pristine β-Si₃N₄(0001), surface Si atom (bonded to 3 N, and to O of the adsorbate; 0.2 Å below the adsorbate-free surface's top heavy atom) beside reacted acetic acid (split into C2H3O (on N and Si) and OH (on Si)), θ = 0.67 nm⁻² / r2SCAN+rVV10 (remark: the surface is metastable, as it has a lower form; other products may be lower) / minimum bond distance r_min(Si–N): 1.72 Å / maximum Si–N bond length: 1.81 Å / Si–O bond length to the adsorbate: 1.60 Å